Computed values

We ran HSE06+D3(BJ)//r²SCAN+rVV10 on Bi_2 cluster on monolayer MoTe2 (without surface reaction) (remark: the same calculation in r2SCAN+rVV10 missed its lab check) and found that its energy of the heaped or upright form less the flat-lying form is 0.22 eV. When the dissociation of adsorbed SiICH3 into adsorbed CH3 and SiI on Si-terminated C49 TiSi2(021) (lattice parameters a < c < b) is calculated with rev-vdW-DF2 (remark: this method missed its lab check), the activation barrier from the adsorbed reactant is 1.24 eV. We ran HSE06//r²SCAN+rVV10 on the reaction O(surface) + 2 HBr(g) → 2 Br(surface) + H2O(g) on (111) surface of cubic bixbyite Y2O3, initially clean, after substitution of 2 Br for each of 6.2 O atoms per nm² (lateral cell area of 1.94 nm²) (remark: not checked against measurements; a rebuilt layer, which a real surface needn't reach) and found that its mean reaction energy (from zero up to this coverage) is -1.78 eV and its mean reaction energy (from 4.6 per nm² up to this coverage) is -0.38 eV. We ran PBEsol on random vacancies on the Si sublattice of dicobalt silicide [Pnma, orthorhombic] (defect site fraction 3.1/100 overall, 9% on Si sites, spin-polarized with FM initial guess) and found that its typical distance from Si to the nearest Si is 3.02 Å, its typical distance from Si to the nearest Co is 2.26 Å and its typical distance from Co to the nearest Co is 2.43 Å.